Calculated properties

β-Si3N4 (10-10) with surface densities of 4.5 nm⁻² for NH2 and 4.5 nm⁻² for NH, C atom (bonded to 3 H and Al; C-Al 1.96 Å) of intact adsorbed AlMe2Cl, at a coverage of 0.76/nm² by r2SCAN+rVV10 -> shortest bond length C-H 1.09 Å, longest bond length C-H 1.10 Å, height above the adsorbate-free surface's top heavy atom 3.1 Å